First-principles data

* BaLaIn (P4/nmm): r²SCAN largest spin moment within a sphere 0.28 μB
* Sc3Rh2 (P4/mmm): r²SCAN plasma frequency 3.11 eV, rms Fermi velocity 3.93 ×10⁵ m/s, resistivity times mean free path 21.9 ×10⁻¹⁶ Ω m², lowest plasma frequency 2.54 eV, highest plasma frequency 3.36 eV, resistivity times mean free path along best axis 19.3 ×10⁻¹⁶ Ω m²
* LuNpO3 (Pnma): r²SCAN+U electrons per atom (filled shells, Lu 5d) 1.2, band centre from the valence band top (filled shells, Lu 5d) -4.67 eV, electrons per atom (filled shells, Lu 4f) 14, band centre from the valence band top (filled shells, Lu 4f) -3.53 eV, electrons per atom (filled shells, Np 6d) 1.2, band centre from the valence band top (filled shells, Np 6d) -4.57 eV
* ThCo2P2 (P4/nmm): r²SCAN mean Bader basin volume (Th) 19.3 Å³, mean Bader basin volume (Co) 11.5 Å³, mean Bader basin volume (P) 15.6 Å³